Simulation summary

[PBE0-D3(BJ)] the gas-phase reaction ScHCl2 → ScCl2 + H: d(Sc-H) to the leaving ligand in the reactant = 1.794 Å, total Wiberg-Mayer bond order to the dissociating ligand = 0.80, k_rel (relaxed force constant) of the bond undergoing dissociation = 150 N/m, QTAIM charge of the leaving ligand in the reactant = -0.59 e, electronic dissociation energy to frozen fragments = 286 kJ/mol